Simulation summary

The reaction MoOCl4 → MoOCl3* + Cl* on hydroxylated m-HfO₂(-111) (2.3 terminal OH/nm², 2.3 bridging OH/nm²) (surface cell area 1.31 nm²) was studied in ωB97M-V//r²SCAN+rVV10 (remark: not checked against measurements; other bonds change too), where its ΔE, separated reactants → adsorbed products equals -2.95 eV.

The reaction MoO2Cl2 → MoO2Cl2 (which only trades Cl with the surface, and is left with no bond to it) on Cu(100) + ½ ML Cl (4-fold hollow, c(2×2)) (surface cell area 1.01 nm²) was studied in optB88-vdW//r²SCAN+rVV10 (remark: r2SCAN+rVV10 missed its lab check on barriers; a higher saddle may lie on the way; the saddle may be that of another motion), where its activation barrier from the adsorbed state equals 0.65 eV and its transition-state energy relative to the separated reactants equals 0.17 eV.

The reaction Hf(NEtMe)4 → C12H31HfN4* + H* (by C-H scission; Hf(NEtMe)4 = tetrakis(ethylmethylamido)hafnium) at a full inhibitor layer of aniline (bound by aniline → C6H6N* + ½ H2; 2.7 per nm²), less one molecule per cell, on clean W(110) (surface cell area 1.48 nm²) was studied in r²SCAN+rVV10 (remark: not checked against measurements; an unconfirmed saddle), where its transition-state energy relative to the separated reactants equals -0.70 eV, its activation barrier from the adsorbed state equals 0.54 eV and its inhibitor-induced shift in transition-state energy (inhibited minus uninhibited surface, each at its best site) equals 2.71 eV.

Within optB88-vdW//r²SCAN+rVV10, dicarbonyl(cyclopentadienyl)(ethyl)ruthenium adsorbed on a full inhibitor layer of acetylacetone (enol) (bound by Hacac → C5H7O2* + ½ H2; 3.4 per nm²) on bare TiN(100) (1.78 nm² cell) (remark: not checked against measurements; its electronic state is in doubt) is found to have an energy of molecular adsorption, with negative values meaning bound of -0.66 eV.

Tricarbonyl(cycloheptatriene)molybdenum adsorbed on bare cubic TaN(100), distorted (A = 1.54 nm², P = 10 Pa) was studied in transition-state theory on r²SCAN+rVV10 (remark: not checked against measurements; a structure isn't fully relaxed; its electronic state is in doubt; the adsorbed molecule has a nearly broken bond; the ideal slab's distortion is peculiar to this cell), where its log10 θ_eq of the intact molecule at 250 °C, neglecting reactions equals 0.0.

Within transition-state theory on ωB97M-V//r²SCAN+rVV10, the reaction O-H* + Ru(tmm)(CO)3 → O-Ru(CO)3(tmm·H)* (Ru(tmm)(CO)3 = tricarbonyl(trimethylenemethane)ruthenium) on dimerized Si(100)-(2×1) slab bearing one OH per dimer along one side of the row and one H per dimer along the other (A = 1.18 nm², P = 10 Pa) (remark: r2SCAN+rVV10 missed its lab check on sticking probabilities; the product can fall back, so it assumes a further step that takes 1 s) is found to have a log10(net TOF / s⁻¹) at 150 °C, without competing reactions of -9.7, a log10(net TOF / s⁻¹) at 250 °C, without competing reactions of -9.0, a log10(net TOF / s⁻¹) at 350 °C, without competing reactions of -9.7 and a log10(net TOF / s⁻¹) at 450 °C, without competing reactions of -10.3.

Within RPBE//r²SCAN+rVV10, the reaction RuCp2 → C10H9Ru* + H* (by C-H scission, with the H going to the surface's O; RuCp2 = bis(cyclopentadienyl)ruthenium) on Mo(110), with half a layer of O in threefold hollows (2×1) (1.12 nm² cell) (remark: not checked against measurements) is found to have a ΔE, separated reactants → adsorbed products of 1.20 eV.

Within optB88-vdW//r²SCAN+rVV10, the reaction O-H* + MoCl5 → O-MoCl4* + HCl at a full inhibitor layer of FC6H4NH2 (bound by FC6H4NH2 + OH* → C6H5NF* + H2O; 3.6 per nm²) on amorphous Al2O3 with 7.2 OH per nm² (1.11 nm² cell) (remark: not checked against measurements; one patch of a glass that a learned potential made; the slab has a lower form) is found to have a ΔE_rxn (separated reactants → separated products) of -0.03 eV.

Within transition-state theory on rev-vdW-DF2//r²SCAN+rVV10, the reaction Co(CO)3(NO) → Co(CO)2(NO)* + CO at a full inhibitor layer of (dimethylamino)trimethylsilane (bound by SiMe3(NMe2) + H* → SiC3H9* + C2H7N; 0.7 per nm²) on methylated amorphous SiO2 (a model of SiOCH), with 2.8 Si-CH3 and 1.4 OH per nm² (1.45 nm² cell, gas at 10 Pa) (remark: not checked against measurements; from a constrained structure, not a true saddle; one patch of a glass that a learned potential made; the slab may have a lower form; with estimated vibrations) is found to have a log10(net TOF / s⁻¹) at 150 °C, without competing reactions of -12.8, a log10(net TOF / s⁻¹) at 250 °C, without competing reactions of -10.2 and a log10(net TOF / s⁻¹) at 350 °C, without competing reactions of -8.5.

Within transition-state theory on optB88-vdW//r²SCAN+rVV10, the reaction Mo(NtBu)2(NMe2)2 → Mo(NtBu)2(NMe2)* + NMe2* (Mo(NtBu)2(NMe2)2 = bis(tert-butylimido)bis(dimethylamido)molybdenum) on disordered RuO2 layer on Ru(0001), with 3.8 OH per nm² (a model of ruthenium's native oxide) (1.57 nm² cell, gas at 10 Pa) (remark: r2SCAN+rVV10 missed its lab check on sticking probabilities; includes a change of the surface's moments; its electronic state is in doubt; one patch of a glass that a learned potential made; with estimated vibrations) is found to have a base-10 logarithm of the unimolecular rate constant from the adsorbed state in s⁻¹ at 250 °C of -4.9.

The reaction [C3H5O]* + HfCl4 → Cl* + [C3H5O]HfCl3* at a full inhibitor layer of acetone (bound by acetone → C3H5O* + ½ H2; 4.4 per nm²) on clean Ru(0001) (surface cell area 1.57 nm²) was studied in optB88-vdW//r²SCAN+rVV10 (remark: not checked against measurements), where its ΔE, separated reactants → adsorbed products equals -1.10 eV.

The reaction Mo(PhEt)2 → Mo(PhEt)* + PhEt (Mo(PhEt)2 = bis(ethylbenzene)molybdenum) on β-phase Si₃N₄(0001) covered by 6.0 OH and 6.0 NH per nm² (surface cell area 1.50 nm²) was studied in ωB97M-V//r²SCAN+rVV10 (remark: r2SCAN+rVV10 missed its lab check on barriers; a higher saddle may lie on the way; a lower path may exist; the slab has a lower form), where its activation barrier from the adsorbed state equals 2.41 eV and its transition-state energy relative to the separated reactants equals 1.38 eV.

Within transition-state theory on r²SCAN+rVV10, bis(ethylcyclopentadienyl)ruthenium adsorbed on a full inhibitor layer of aniline (bound by aniline + OH* → C6H6N* + H2O; 4.3 per nm²), less one molecule per cell, on OH-terminated amorphous InGaZnO₄ (6.9 OH nm⁻²) (A = 1.16 nm², P = 10 Pa) (remark: not checked against measurements; crowded by its periodic images; one patch of a glass that a learned potential made; the slab has a lower form; with estimated vibrations) is found to have a log10 θ_eq of the intact molecule at 250 °C, neglecting reactions of -6.8.